Computed values

aqueous-phase reaction of H$_3$PO$_4$ with the cyclic silicon nitride cluster SiF$_2$NH(SiH$_2$NH)$_3$ that breaks the Si–N bond of SiF$_2$-NH, extra explicit waters: 3, etchant: 1 M, mechanism: associative; ωB97M-V/C-PCM//B3LYP-D4 (remark: this method missed its lab check); Gibbs free energy of the reactant complex relative to the separated reactants at 25 °C: 29.7 kJ mol⁻¹; ΔG$_{TS1}$ referenced to the separate reactants (Si–O bond making and H transfer, T = 25 °C): 51.7 kJ mol⁻¹; ΔG of the first intermediate (adduct) vs. separated reactants at 25 °C: -5.0 kJ mol⁻¹; Gibbs energy ΔG of the 2nd intermediate (addition complex) relative to the infinitely separated reactants at 25 °C: 1.0 kJ mol⁻¹; G(TS2) − G(separated reactants) for the Si–N bond-breaking step at 25 °C: 28.7 kJ mol⁻¹; Gibbs free energy of the product complex relative to the separated reactants at 25 °C: -26.0 kJ mol⁻¹
Sn bulk diffusion in Mo (bcc); r2SCAN (remark: this method missed its lab check); E$_m$ of the Sn–vacancy complex on Mo sites: 1.75 eV
the aqueous cleavage of the Si-N bond of SiF3-N(SiH3)2 (a cluster model of silicon nitride) by H2O2 (keeping its O-O bond), 3 further explicit waters, etchant at 1 mol/L, associative path; ωB97M-V/SMD//B3LYP-D4 (remark: this method missed its lab check); Gibbs free energy of the product complex relative to the separated reactants at 25 °C: 1.7 kJ mol⁻¹
a-InGaZnO (In:Ga:Zn = 2:1:2), Ga atom (neighbours O at 1.82, 1.82, 1.90 and 1.95 Å; nearest metal Ga at 2.79 Å; 1.64 Å from the defect) at an O vacancy (charge +2; the missing O was bonded to 2 In, 1 Ga and 1 Zn; nearest metals Ga at 1.6 Å, Zn at 1.9 Å, In at 2.5 Å, In at 2.7 Å and In at 3.3 Å); HSE06 on r²SCAN geometries (remark: such values missed their lab check; a learned potential made the glass; includes a lasting rearrangement of the glass); C_Q(⁷¹Ga): -20.3 MHz; asymmetry η$_Q$ of the quadrupole coupling tensor: 0.76